crystal  case  theory  remark  reactive adsorption energy from the gas (negative if exothermic) [eV]
acetylacetone (enol) adsorbed on bare TiN(111), ending in Ti  coverage 1.08 per nm², reacted: split into C5H7O2 (on Ti) and H (on Ti), 1 O-H bond opened  rev-vdW-DF2  the same calculation in r2SCAN+rVV10 missed its lab check; other products may be lower  -6.94
F2 adsorbed on bare Rh(111)  coverage 1.01 per nm², reacted: split into 2 × F (on Rh), 1 F-F bond opened  r²SCAN+rVV10  this method missed its lab check  -5.72